{"formula": "ZrCuSi", "sg": "Pnma", "case": "(001)-oriented surface", "xc": "r²SCAN", "meta-GGA (r2SCAN) adsorption energy for *H [eV]": -1.06, "r2SCAN Ead(CH3) [eV]": -0.10, "r²SCAN adsorption energy difference ΔE_H − ΔE_CH3 [eV]": -0.97}
{"formula": "ZrAuGa2", "sg": "P4/mmm", "case": "(111)-oriented surface", "xc": "r²SCAN", "meta-GGA (r2SCAN) adsorption energy for *H [eV]": -0.21, "meta-GGA (r2SCAN) adsorption energy for *N [eV]": -1.08, "difference in adsorption energies (H minus N) at the r²SCAN level [eV]": 0.87}
{"formula": "FeCoB", "sg": "Fmmm", "case": "(131) surface", "xc": "r²SCAN", "meta-GGA (r2SCAN) adsorption energy for *H [eV]": -0.64, "r2SCAN Ead(CH3) [eV]": 0.35, "r²SCAN adsorption energy difference ΔE_H − ΔE_CH3 [eV]": -0.99}
{"formula": "HfNi4Pd", "sg": "F-43m", "case": "(111)-oriented surface", "xc": "r²SCAN", "meta-GGA (r2SCAN) adsorption energy for *H [eV]": -0.76, "meta-GGA (r2SCAN) adsorption energy for *S [eV]": -2.53, "difference in adsorption energies (H minus S) at the r²SCAN level [eV]": 1.77}
{"formula": "Fe5Ni7", "sg": "P4/mmm", "case": "(113)-oriented surface, slab: large", "xc": "r²SCAN", "meta-GGA (r2SCAN) adsorption energy for *H [eV]": -0.689, "r2SCAN Ead(CO) [eV]": -1.61, "r²SCAN adsorption energy difference ΔE_H − ΔE_CO [eV]": 0.92}
{"formula": "Fe10Al6B", "sg": "P-31m", "case": "(0001)-oriented surface", "xc": "r²SCAN", "meta-GGA (r2SCAN) adsorption energy for *H [eV]": -0.52, "r2SCAN Ead(CO) [eV]": -1.88, "r²SCAN adsorption energy difference ΔE_H − ΔE_CO [eV]": 1.36}
{"formula": "CaTi2N3", "sg": "P-3m1", "case": "(10-12)-oriented surface", "xc": "r²SCAN", "meta-GGA (r2SCAN) adsorption energy for *H [eV]": -0.20, "r2SCAN Ead(CH3) [eV]": 0.79, "r²SCAN adsorption energy difference ΔE_H − ΔE_CH3 [eV]": -0.99}
{"formula": "ScHf2Ga3", "sg": "Imm2", "case": "(001)-oriented surface", "xc": "r²SCAN", "meta-GGA (r2SCAN) adsorption energy for *H [eV]": -0.39, "meta-GGA (r2SCAN) adsorption energy for *N [eV]": -1.49, "difference in adsorption energies (H minus N) at the r²SCAN level [eV]": 1.10}
{"formula": "ErTiGe", "sg": "P4/nmm", "case": "(001)-oriented surface", "xc": "r²SCAN", "meta-GGA (r2SCAN) adsorption energy for *H [eV]": -0.41, "r2SCAN Ead(OH) [eV]": -1.94, "r²SCAN adsorption energy difference ΔE_H − ΔE_OH [eV]": 1.53}
{"formula": "Li2AcCu9", "sg": "P4/mbm", "case": "(221)-oriented surface", "xc": "r²SCAN", "meta-GGA (r2SCAN) adsorption energy for *H [eV]": -0.52, "meta-GGA (r2SCAN) adsorption energy for *S [eV]": -2.48, "difference in adsorption energies (H minus S) at the r²SCAN level [eV]": 1.96}
{"formula": "Co19Si8B4", "sg": "C2", "case": "(111)-oriented surface", "xc": "r²SCAN", "meta-GGA (r2SCAN) adsorption energy for *H [eV]": -0.56, "r2SCAN Ead(CH3) [eV]": 0.05, "r²SCAN adsorption energy difference ΔE_H − ΔE_CH3 [eV]": -0.61}
{"formula": "Ba5Pd3", "sg": "C2/m", "case": "(110) surface", "xc": "r²SCAN", "meta-GGA (r2SCAN) adsorption energy for *H [eV]": -0.60, "meta-GGA (r2SCAN) adsorption energy for *O [eV]": -2.54, "difference in adsorption energies (H minus O) at the r²SCAN level [eV]": 1.95}
{"formula": "RbNa8Ag4", "sg": "I4/mmm", "case": "(110) surface", "xc": "r²SCAN", "meta-GGA (r2SCAN) adsorption energy for *H [eV]": -0.281, "r2SCAN Ead(CO) [eV]": -0.25, "r²SCAN adsorption energy difference ΔE_H − ΔE_CO [eV]": -0.03}
{"formula": "Li3Ag", "sg": "Fm-3m", "case": "(110)-oriented surface", "xc": "r²SCAN", "meta-GGA (r2SCAN) adsorption energy for *H [eV]": -0.66, "meta-GGA (r2SCAN) adsorption energy for *S [eV]": -2.93, "difference in adsorption energies (H minus S) at the r²SCAN level [eV]": 2.27}
{"formula": "fcc elemental rhodium", "case": "(111)-oriented surface", "xc": "r²SCAN", "meta-GGA (r2SCAN) adsorption energy for *H [eV]": -0.60, "meta-GGA (r2SCAN) adsorption energy for *S [eV]": -2.39, "difference in adsorption energies (H minus S) at the r²SCAN level [eV]": 1.79}
{"formula": "Al5Se8", "sg": "F-43m", "case": "(100) surface, slab: large", "xc": "r²SCAN", "meta-GGA (r2SCAN) adsorption energy for *H [eV]": -0.545}